{"formula": "α-quartz SiO2(10-10) with 7.6 vicinal silanols per nm²", "case": "surface O atom (bonded to 2 Si; 1.6 Å below the surface's top heavy atom; one of 5 alike)", "xc": "r2SCAN+rVV10", "shortest O–Si bond [Å]": 1.61, "longest O–Si bond length [Å]": 1.63}
{"formula": "amorphous Si2N2O with 1.7 NH2, 3.4 OH and 3.4 NH per nm²", "case": "surface O atom (bonded to 2 Si; 2.8 Å below the surface's top heavy atom; one of 5 alike)", "xc": "r2SCAN+rVV10", "remark": "one small patch, and a learned potential made the glass; the surface is metastable, as it has a lower form", "shortest O–Si bond [Å]": 1.64, "longest O–Si bond length [Å]": 1.66}
{"formula": "CoSi2(111) without adsorbates, its outer trilayer consisting of one Co plane between two Si planes", "case": "O atom (bonded to 2 Si of the surface) of adsorbed atomic O, adsorption density 0.91 nm⁻²", "xc": "r2SCAN+rVV10", "remark": "a bond of the surface opens", "shortest adsorbate–surface O–Si distance [Å]": 1.71, "longest O–Si bond length to the surface [Å]": 1.75, "Δz above the uppermost heavy atom of the adsorbate-free surface [Å]": -0.4}
{"formula": "bare NiSi(010), in the setting Pnma, whose b is the shortest axis", "case": "O atom (bonded to 2 Si of the surface) of reacted O3 (split into O (on Si) and 2 × O (on Ni and Si)), coverage 0.89 per nm²", "xc": "r2SCAN+rVV10", "remark": "the thin slab distorts; the surface is metastable, as it has a lower form; other products may be lower", "shortest adsorbate–surface O–Si distance [Å]": 1.69, "longest O–Si bond length to the surface [Å]": 1.70, "Δz above the uppermost heavy atom of the adsorbate-free surface [Å]": 1.2}
{"formula": "H/Si0.5Ge0.5(100)-(2×1) with two H per dimer, one on each atom", "case": "O atom (bonded to 2 Si of the surface) of reacted RuO4 (split into O3Ru (on Ge and Si) and O (on Si)), adsorption density 0.82 nm⁻²", "xc": "r2SCAN+rVV10", "remark": "one random arrangement of the alloy; other products may be lower", "shortest adsorbate–surface O–Si distance [Å]": 1.65, "longest O–Si bond length to the surface [Å]": 1.66, "Δz above the uppermost heavy atom of the adsorbate-free surface [Å]": -0.4}